First-principles data

Task: estimate the DFT-r2SCAN result for tetragonal O₄TaTi (space group #113) (-1.5% equibiaxial strain in (001)).
Answer: volume 11.2 A^3/atom

Q: What does DFT-PBE give for a sheet of WSSe (remark: doubtful)?
A: The electron affinity χ is 3.36 eV.

Q: What does HSE06@PBE give for monoclinic Ag₂Cs₃KSb₂ (space group #6)?
A: The calculated band gap Eg is 1.63 eV.

Task: estimate the DFT-PBE result for a nanosheet of stannic selenide.
Answer: frequency of the lowest Γ-point optical mode (negative values denote imaginary frequencies) 110.5 1/cm

Q: What does DFT-PBE give for tetragonal Al₄AsP₂Sb (space group #111)?
A: The speed of sound (shear waves, polycrystal) is 3.500 km s⁻¹ and the Debye temperature from elastic constants is 403.3 K.

Task: estimate the DFT-r2SCAN result for monoclinic La₂LuO₆Sc (space group #6).
Answer: CBM effective mass 0.66 m_0

Q: What does DFT-PBE give for trigonal CaMoO₆Sn (space group #149)?
A: The volume is 14.0 A^3/atom.

Task: estimate the SevenNet-l3i5 (machine-learned potential) result for RuOS (space group Pmn21) (+1.6% biaxial strain in the (001) plane).
Answer: volume 13.3 A^3/atom